Simulation summary

r2SCAN run on CaLaGa3S7 in P21 finished: elastic constant (C44) = 29.5 GPa, elastic constant (C55) = 20.3 GPa, elastic constant (C66) = 13.2 GPa, elastic constant (C15) = 0.6 GPa, elastic constant (C25) = 3.5 GPa, elastic constant (C35) = 0.9 GPa